Calculated properties

We ran r²SCAN on HSE06 geometries on the complex formed by a scandium-on-hafnium substitution and a fluorine-on-oxygen substitution in baddeleyite-type HfO2 (q = -1, S = 1/2, 3-fold coordinated O site with a mean Hf–O distance of 2.08 Å, approximate C1 symmetry) and found that its net unpaired spin on all fluorine atoms combined is 0.01 electrons, its net unpaired spin on all hafnium atoms combined is 0.64 electrons, its net unpaired spin on all oxygen atoms combined is 0.35 electrons and its net unpaired spin on all scandium atoms combined is 0.00 electrons.